Simulation summary

Formula; Space group; System; Theory; Remark; Result
NiNdC2; Amm2; (0 1 1)-oriented surface, outermost layer a half layer of Nd, subsurface C; r2SCAN meta-GGA; -; vacuum work function 1.99 eV
LaAsS; Pnma; dilute P solute; r2SCAN meta-GGA; "it replaces As; with a chemical potential of -0.42 eV for the replaced atom"; dissolution energy from the elemental solute -0.23 eV